Relaxed structures from a DFT study of interstitial H at the Ga core of the 30° Shockley partial in GaP (F-43m)

They can include metastable forms and reference structures, such as a clean host or a free molecule. Learned potentials proposed many of the starting structures, and made any amorphous part.

The defect in the dipole's cell (Ga288HP288, charge +1), relaxed in r2SCAN:
577
Lattice="20.6184 -18.908 0.9328 19.5518 18.908 -0.8187 0 0 15.4207" pbc="T T T"
P 12.019 9.038 -0.336
Ga 27.621 9.83 -0.276
P 16.533 5.895 -0.172
Ga 25.437 6.677 -0.199
P 18.741 9.033 -0.151
P 25.41 9.032 -0.2
Ga 14.266 9.815 -0.215
P 14.297 12.184 -0.185
Ga 16.596 3.538 -0.111
Ga 23.279 3.534 -0.097
P 23.22 5.89 -0.147
Ga 18.764 6.674 -0.143
Ga 20.968 9.816 -0.148
P 20.972 12.175 -0.111
Ga 16.541 12.97 -0.115
Ga 23.192 12.96 -0.141
P 23.215 15.319 -0.068
P 16.606 15.331 -0.027
Ga 18.847 16.134 -0.01
P 12.47 -0.444 0.141
Ga 14.624 0.395 0.052
Ga 25.799 -2.723 0.239
Ga 12.492 -2.81 0.278
P 28.173 -6.677 0.392
Ga 10.316 -6.06 0.452
Ga 30.447 -5.968 0.536
P 10.346 -3.746 0.458
P 8.07 -6.738 0.573
P 30.649 -3.599 0.722
Ga 5.866 -2.79 0.691
P 5.909 -0.413 0.826
Ga 32.867 -2.702 0.934
Ga 3.762 0.424 0.932
P 39.651 -0.406 1.065
Ga 37.45 0.399 1.126
P 32.898 -0.353 1.245
P 4.06 2.772 1.158
Ga 6.329 3.539 1.222
P 6.384 5.902 1.321
Ga 33.17 3.606 1.442
P 33.202 5.954 1.476
Ga 8.639 6.652 1.504
P 9.215 -0.604 1.617
P 10.985 2.695 1.626
P 30.96 2.879 1.601
Ga 28.759 6.729 1.606
P 28.743 9.074 1.63
Ga 10.908 9.814 1.587
Ga 13.213 3.526 1.733
P 13.162 5.888 1.663
P 26.559 5.903 1.718
Ga 15.401 6.673 1.742
P 15.389 9.036 1.726
Ga 24.3 9.813 1.736
P 17.72 2.747 1.839
P 24.401 2.752 1.832
Ga 19.943 3.532 1.846
Ga 26.61 3.544 1.769
P 19.882 5.889 1.792
Ga 22.105 6.673 1.781
P 22.079 9.031 1.775
Ga 17.626 9.818 1.775
P 17.643 12.18 1.815
P 24.295 12.17 1.769
Ga 19.874 12.97 1.828
P 28.902 -0.391 1.856
Ga 24.518 0.397 1.935
P 19.926 15.331 1.912
Ga 22.152 16.131 1.889
P 15.646 -0.401 2.032
P 22.313 -0.403 1.966
Ga 11.305 0.371 1.995
Ga 17.855 0.392 1.988
P 18.014 -16.14 2.123
Ga 20.238 -15.343 2.092
P 20.227 -3.545 2.103
Ga 15.773 -2.759 2.132
Ga 22.446 -2.759 2.105
P 20.298 -12.982 2.166
Ga 15.865 -12.181 2.222
Ga 22.529 -12.198 2.177
P 15.868 -9.826 2.245
P 22.55 -9.835 2.203
Ga 24.785 -9.057 2.248
Ga 18.088 -9.045 2.204
P 18.065 -6.686 2.187
P 24.779 -6.691 2.219
Ga 20.287 -5.903 2.171
P 13.57 -3.563 2.222
P 26.973 -3.54 2.183
Ga 30.956 0.625 2.244
Ga 13.611 -5.922 2.263
Ga 27.014 -5.906 2.293
Ga 9.19 -2.892 2.31
Ga 29.185 -2.687 2.308
P 29.282 -9.873 2.397
Ga 11.419 -9.075 2.371
P 11.404 -6.726 2.4
P 31.563 -6.722 2.497
Ga 6.958 -5.961 2.513
P 6.975 -3.609 2.565
Ga 7.216 0.389 2.633
Ga 33.815 -5.937 2.678
P 33.924 -3.575 2.822
Ga 36.167 -2.777 2.867
P 2.738 -0.408 2.865
Ga 0.542 0.405 2.924
P 36.355 -0.415 3.041
Ga 34.167 0.373 3.141
P 7.499 2.708 3.137
P 34.256 2.759 3.328
Ga 32.098 6.723 3.424
Ga 9.779 3.439 3.481
Ga 29.89 3.696 3.538
P 9.775 5.83 3.463
P 29.859 6.017 3.533
P 12.027 9.02 3.536
Ga 12.017 6.644 3.573
Ga 25.444 6.685 3.65
Ga 14.268 9.813 3.648
Ga 27.632 9.835 3.575
P 14.348 2.74 3.703
P 27.729 2.757 3.683
Ga 16.584 3.528 3.748
P 16.527 5.888 3.685
P 23.227 5.894 3.705
Ga 18.76 6.672 3.714
P 18.742 9.032 3.704
P 25.416 9.041 3.652
Ga 20.97 9.819 3.707
P 14.295 12.18 3.686
P 20.983 12.181 3.744
Ga 23.207 12.971 3.713
Ga 27.8 0.377 3.805
P 21.07 2.746 3.781
Ga 23.282 3.536 3.754
Ga 16.537 12.965 3.75
P 23.26 15.335 3.786
P 18.997 -0.402 3.906
P 25.604 -0.404 3.887
Ga 14.47 0.39 3.93
Ga 21.2 0.39 3.884
P 16.611 15.325 3.858
Ga 18.84 16.131 3.862
P 21.335 -16.137 4.014
Ga 23.574 -15.341 4.025
Ga 19.107 -2.759 4.021
P 12.228 -0.419 4.039
Ga 16.912 -15.344 4.069
P 16.964 -12.981 4.134
P 23.642 -12.98 4.108
Ga 19.186 -12.194 4.102
P 19.199 -9.832 4.128
Ga 21.426 -9.05 4.127
P 21.409 -6.689 4.106
Ga 16.951 -5.907 4.115
Ga 23.639 -5.91 4.131
P 23.583 -3.55 4.05
P 16.897 -3.55 4.054
Ga 12.437 -2.773 4.137
Ga 25.808 -2.753 4.08
Ga 25.884 -12.203 4.172
P 25.916 -9.834 4.188
Ga 14.759 -9.051 4.185
P 14.737 -6.697 4.175
P 28.173 -6.671 4.244
P 12.546 -9.844 4.267
Ga 28.16 -9.054 4.296
Ga 10.26 -5.902 4.315
P 10.22 -3.511 4.328
P 30.455 -3.452 4.264
P 8.062 -6.72 4.427
Ga 30.415 -5.848 4.354
Ga 5.939 -2.79 4.54
P 6.19 -0.423 4.636
Ga 32.752 -2.726 4.703
Ga 31.014 0.624 4.724
Ga 3.945 0.397 4.755
P 39.591 -0.407 4.941
Ga 37.394 0.403 5.012
P 4.091 2.76 5.004
P 33.067 -0.406 5.08
Ga 6.348 3.529 5.062
P 6.395 5.897 5.165
Ga 33.189 3.612 5.277
P 33.209 5.958 5.332
P 30.99 2.871 5.417
Ga 8.644 6.657 5.351
Ga 10.897 9.852 5.424
P 10.942 2.67 5.507
P 13.153 5.867 5.528
Ga 28.753 6.739 5.483
P 28.741 9.081 5.492
Ga 13.193 3.499 5.602
Ga 26.601 3.549 5.596
P 19.884 5.889 5.645
P 26.554 5.908 5.57
Ga 15.395 6.662 5.6
Ga 22.106 6.672 5.632
P 15.389 9.026 5.585
P 22.078 9.029 5.629
Ga 17.626 9.812 5.632
Ga 24.298 9.811 5.59
P 24.29 12.165 5.628
P 29.061 -0.342 5.708
P 17.725 2.747 5.69
P 24.395 2.75 5.684
Ga 19.945 3.532 5.697
P 17.647 12.173 5.671
Ga 19.878 12.967 5.682
Ga 22.162 16.136 5.734
P 15.667 -0.406 5.828
P 22.295 -0.404 5.832
Ga 17.868 0.392 5.807
Ga 24.494 0.393 5.8
P 19.938 15.329 5.765
P 18.003 -16.138 5.984
Ga 20.229 -15.34 5.951
P 20.294 -12.98 6.022
Ga 22.524 -12.191 6.033
P 18.063 -6.686 6.047
Ga 20.285 -5.904 6.027
P 13.572 -3.568 6.043
P 20.223 -3.546 5.962
P 26.992 -3.52 6.036
Ga 15.773 -2.764 5.969
Ga 22.442 -2.76 5.956
Ga 11.174 0.361 6.045
Ga 15.871 -12.178 6.077
P 15.869 -9.823 6.105
P 22.55 -9.829 6.058
Ga 18.089 -9.043 6.061
Ga 24.786 -9.049 6.103
P 24.783 -6.683 6.072
Ga 13.615 -5.926 6.103
Ga 27.019 -5.887 6.14
Ga 29.227 -2.675 6.089
P 29.283 -9.868 6.248
Ga 11.419 -9.078 6.193
P 11.407 -6.73 6.191
P 31.537 -6.672 6.316
Ga 6.952 -5.971 6.38
Ga 9.158 -2.889 6.378
Ga 33.789 -5.913 6.534
P 6.951 -3.625 6.459
P 33.838 -3.549 6.642
Ga 36.102 -2.764 6.712
P 2.771 -0.4 6.656
Ga 0.569 0.405 6.732
Ga 7.084 0.408 6.688
P 36.277 -0.401 6.932
P 7.462 2.737 7.014
P 9.156 -0.597 7.064
Ga 34.071 0.426 7.051
P 34.24 2.789 7.192
Ga 9.756 3.461 7.349
P 9.767 5.845 7.319
Ga 32.09 6.731 7.276
Ga 29.891 3.601 7.368
P 29.873 5.956 7.379
Ga 12.01 6.662 7.423
P 12.018 9.043 7.377
Ga 27.621 9.831 7.432
P 27.705 2.784 7.525
P 16.535 5.893 7.541
Ga 25.435 6.681 7.502
P 25.41 9.035 7.506
Ga 14.264 9.821 7.498
P 14.289 12.189 7.53
Ga 27.864 0.435 7.587
P 14.373 2.738 7.558
P 21.063 2.744 7.636
Ga 16.596 3.538 7.6
Ga 23.277 3.536 7.605
P 23.22 5.892 7.56
Ga 18.766 6.673 7.569
P 18.743 9.031 7.562
Ga 20.97 9.815 7.563
P 20.974 12.174 7.602
Ga 16.533 12.969 7.598
Ga 23.194 12.959 7.571
P 23.219 15.318 7.646
P 25.656 -0.387 7.712
Ga 21.167 0.388 7.741
P 16.595 15.33 7.688
Ga 18.839 16.134 7.705
P 18.957 -0.4 7.767
Ga 14.625 0.394 7.763
P 21.344 -16.137 7.861
Ga 16.908 -15.341 7.93
Ga 23.583 -15.343 7.869
P 16.876 -3.545 7.91
P 23.584 -3.543 7.899
Ga 19.088 -2.756 7.872
Ga 25.807 -2.74 7.912
P 12.471 -0.444 7.851
P 16.963 -12.98 7.992
P 23.645 -12.982 7.954
Ga 19.185 -12.194 7.959
Ga 25.889 -12.212 8.019
P 19.201 -9.832 7.984
P 25.916 -9.841 8.04
Ga 14.748 -9.048 8.04
Ga 21.428 -9.049 7.982
P 14.722 -6.691 8.033
P 21.412 -6.688 7.961
Ga 16.939 -5.904 7.972
Ga 23.639 -5.904 7.98
Ga 12.492 -2.81 7.988
P 12.527 -9.823 8.122
Ga 28.158 -9.055 8.148
P 28.167 -6.672 8.095
P 30.435 -3.452 8.083
Ga 10.316 -6.06 8.162
Ga 30.406 -5.843 8.2
P 10.346 -3.745 8.168
P 8.07 -6.737 8.282
Ga 5.869 -2.79 8.403
P 5.91 -0.413 8.537
Ga 32.703 -2.699 8.557
Ga 3.763 0.424 8.644
P 39.648 -0.406 8.777
Ga 37.446 0.398 8.836
P 32.879 -0.354 8.94
P 4.061 2.773 8.869
Ga 6.33 3.541 8.932
P 6.385 5.904 9.031
Ga 33.168 3.609 9.147
P 33.201 5.956 9.185
Ga 8.64 6.656 9.212
P 9.216 -0.604 9.328
P 10.986 2.695 9.337
P 30.953 2.897 9.305
Ga 28.758 6.736 9.313
P 28.743 9.08 9.339
Ga 10.895 9.854 9.278
Ga 13.213 3.527 9.445
P 13.163 5.889 9.373
P 26.554 5.92 9.421
P 15.389 9.038 9.436
Ga 24.302 9.812 9.447
P 17.722 2.746 9.55
P 24.396 2.757 9.535
Ga 26.597 3.566 9.456
P 19.884 5.888 9.503
Ga 15.402 6.675 9.453
Ga 22.107 6.672 9.491
P 22.081 9.03 9.486
Ga 17.626 9.819 9.486
P 17.641 12.181 9.524
P 24.298 12.169 9.479
Ga 19.873 12.969 9.539
P 28.88 -0.369 9.56
Ga 24.511 0.401 9.618
Ga 19.944 3.531 9.555
P 19.924 15.33 9.622
Ga 22.15 16.131 9.6
P 15.647 -0.402 9.743
P 22.307 -0.401 9.669
Ga 11.306 0.372 9.706
Ga 17.855 0.391 9.697
P 18.013 -16.141 9.834
Ga 20.237 -15.343 9.803
P 20.213 -3.546 9.807
Ga 15.774 -2.76 9.842
Ga 22.425 -2.756 9.793
P 20.297 -12.983 9.876
Ga 15.865 -12.18 9.932
Ga 22.528 -12.199 9.887
P 22.548 -9.836 9.913
Ga 18.087 -9.045 9.913
P 18.063 -6.687 9.897
P 24.771 -6.692 9.925
Ga 20.284 -5.905 9.879
P 13.57 -3.562 9.933
P 26.951 -3.535 9.885
Ga 29.174 -2.692 9.878
Ga 30.944 0.637 9.908
P 15.867 -9.825 9.955
Ga 24.783 -9.058 9.955
Ga 13.612 -5.921 9.974
Ga 27.002 -5.901 9.986
Ga 9.193 -2.891 10.021
P 29.281 -9.868 10.103
Ga 11.419 -9.073 10.081
P 11.404 -6.724 10.11
P 31.533 -6.667 10.167
Ga 6.96 -5.961 10.224
P 6.978 -3.609 10.276
Ga 7.217 0.389 10.344
Ga 33.789 -5.914 10.38
P 33.832 -3.548 10.476
Ga 36.107 -2.775 10.555
P 2.736 -0.408 10.576
Ga 0.54 0.404 10.633
P 36.341 -0.416 10.746
Ga 34.152 0.37 10.838
P 7.5 2.709 10.847
P 34.249 2.758 11.034
Ga 32.099 6.726 11.133
Ga 9.78 3.441 11.19
Ga 29.888 3.711 11.242
P 9.775 5.833 11.171
P 29.858 6.029 11.243
P 12.02 9.038 11.228
Ga 12.014 6.657 11.275
Ga 27.633 9.835 11.287
P 14.349 2.74 11.413
P 27.71 2.809 11.378
P 16.529 5.888 11.395
P 23.228 5.894 11.416
Ga 18.761 6.671 11.424
Ga 25.444 6.687 11.362
P 18.743 9.032 11.414
P 25.417 9.042 11.364
Ga 14.263 9.823 11.352
Ga 20.972 9.818 11.418
P 14.284 12.194 11.384
Ga 23.208 12.969 11.424
Ga 27.754 0.453 11.455
P 21.07 2.746 11.491
Ga 16.586 3.528 11.458
Ga 23.282 3.537 11.461
P 20.984 12.18 11.453
Ga 16.529 12.97 11.454
P 16.583 15.331 11.545
P 23.261 15.334 11.495
P 18.996 -0.402 11.617
P 25.583 -0.388 11.586
Ga 14.472 0.39 11.641
Ga 21.198 0.39 11.591
Ga 18.823 16.132 11.561
P 21.335 -16.137 11.725
Ga 23.573 -15.341 11.736
P 23.534 -3.556 11.746
Ga 19.106 -2.759 11.732
Ga 25.729 -2.742 11.732
Ga 16.907 -15.346 11.777
P 16.962 -12.982 11.844
P 23.641 -12.981 11.818
Ga 19.184 -12.196 11.812
P 19.197 -9.834 11.839
Ga 21.424 -9.053 11.836
P 21.405 -6.692 11.817
Ga 16.951 -5.907 11.826
Ga 23.634 -5.916 11.836
P 16.896 -3.55 11.766
Ga 12.439 -2.773 11.848
P 12.23 -0.419 11.75
Ga 25.883 -12.205 11.881
P 25.913 -9.836 11.898
Ga 14.759 -9.05 11.895
P 14.737 -6.697 11.886
P 28.163 -6.678 11.939
P 30.449 -3.449 11.9
P 12.547 -9.841 11.977
Ga 28.158 -9.063 12.003
Ga 10.261 -5.902 12.027
P 10.222 -3.511 12.039
P 8.063 -6.72 12.139
Ga 30.394 -5.854 12.052
Ga 5.939 -2.79 12.25
P 6.19 -0.423 12.345
Ga 32.752 -2.702 12.415
Ga 31.024 0.647 12.377
Ga 3.944 0.397 12.464
P 39.585 -0.407 12.648
Ga 37.387 0.402 12.717
P 4.091 2.76 12.714
P 33.059 -0.393 12.794
Ga 6.349 3.529 12.772
P 6.395 5.897 12.875
Ga 33.186 3.612 12.984
P 33.207 5.958 13.042
P 30.983 2.875 13.122
Ga 8.645 6.655 13.061
Ga 10.9 9.847 13.127
Ga 28.867 -2.501 13.249
P 10.943 2.671 13.216
P 13.152 5.871 13.231
Ga 28.754 6.739 13.198
P 28.742 9.081 13.205
Ga 13.193 3.502 13.309
Ga 26.596 3.555 13.317
P 26.553 5.912 13.286
Ga 15.394 6.664 13.307
Ga 22.108 6.671 13.344
P 15.386 9.03 13.288
P 22.079 9.028 13.341
Ga 17.624 9.814 13.339
Ga 24.299 9.809 13.303
P 24.291 12.164 13.34
P 29.017 -0.23 13.371
P 17.726 2.746 13.401
P 24.392 2.754 13.397
Ga 19.947 3.531 13.409
P 19.885 5.888 13.357
P 17.644 12.177 13.374
Ga 19.876 12.968 13.388
Ga 22.158 16.136 13.438
P 15.668 -0.407 13.539
P 22.29 -0.404 13.545
Ga 17.87 0.392 13.519
Ga 24.484 0.4 13.507
P 19.932 15.33 13.464
P 17.999 -16.139 13.692
Ga 20.227 -15.341 13.66
P 20.292 -12.98 13.732
Ga 22.523 -12.192 13.744
Ga 20.285 -5.905 13.74
P 20.22 -3.546 13.676
P 26.872 -3.542 13.715
Ga 15.776 -2.764 13.682
Ga 22.435 -2.757 13.674
Ga 15.87 -12.178 13.787
P 15.869 -9.824 13.816
P 22.548 -9.83 13.769
Ga 24.785 -9.054 13.814
Ga 18.088 -9.044 13.772
P 18.063 -6.686 13.758
P 24.78 -6.686 13.785
Ga 13.616 -5.926 13.814
Ga 27.026 -5.921 13.84
P 13.574 -3.568 13.755
Ga 11.174 0.362 13.755
Ga 11.419 -9.078 13.905
P 11.407 -6.731 13.902
P 29.283 -9.869 13.957
P 31.542 -6.671 14.015
Ga 6.952 -5.972 14.091
Ga 9.158 -2.889 14.088
Ga 33.797 -5.912 14.244
P 6.951 -3.625 14.169
P 33.841 -3.544 14.354
Ga 36.11 -2.762 14.417
P 2.769 -0.401 14.364
Ga 0.566 0.405 14.439
Ga 7.084 0.408 14.397
P 36.278 -0.399 14.642
P 7.462 2.737 14.724
P 9.156 -0.597 14.774
Ga 34.073 0.43 14.768
H 30.279 -3.092 14.86
P 34.237 2.791 14.902
P 9.767 5.844 15.03
Ga 32.09 6.727 14.988
Ga 9.756 3.46 15.059
Ga 29.896 3.591 15.088
P 29.874 5.948 15.092
Ga 12.012 6.658 15.13
P 27.708 2.776 15.243
Ga 27.84 0.425 15.331
P 14.372 2.74 15.266
P 21.065 2.744 15.35
P 25.641 -0.384 15.427
P 18.959 -0.4 15.48
Ga 21.17 0.387 15.459
P 21.343 -16.138 15.569
Ga 16.908 -15.341 15.64
Ga 23.582 -15.344 15.578
P 16.879 -3.545 15.624
P 23.585 -3.545 15.617
Ga 19.093 -2.757 15.59
P 16.963 -12.98 15.702
P 23.644 -12.983 15.664
Ga 19.185 -12.194 15.669
Ga 25.889 -12.215 15.73
P 19.202 -9.832 15.695
Ga 21.428 -9.049 15.694
P 14.722 -6.691 15.744
P 21.414 -6.687 15.673
Ga 16.94 -5.904 15.683
Ga 23.644 -5.907 15.698
P 12.526 -9.826 15.833
P 25.916 -9.843 15.752
Ga 14.748 -9.049 15.751
Ga 28.158 -9.065 15.86
